Calculated properties

Compound & System & Theory & Remark & Lowest unoccupied orbital energy of the slab on the vacuum scale after the step, once any gaseous product has left [eV] \\
\hline
OH-terminated α-cristobalite SiO$_{2}$(101) with 4.9 OH nm⁻² as single silanols & reaction Y-O-H* + Sn(NMe2)4 → Y-O-Sn(NMe2)3* + HNMe2 (next cycle's ligand exchange; following O-H* + YCp3 → O-Y(C5H5)2* + CpH and then O-Y(C5H5)2* + H2O → O-Y(C5H5)(OH)* + CpH and then O-Y(C5H5)(OH)* + H2O → O-Y(OH)2* + CpH; the grafted Y is bonded to three O and one OH of the surface), slab area 1.63 nm² per cell & HSE06-D3(BJ)//r2SCAN+rVV10 & a surface group had already gained or lost an atom, unlike in the equation; the starting fragment isn't quite the equation's & -1.10 \\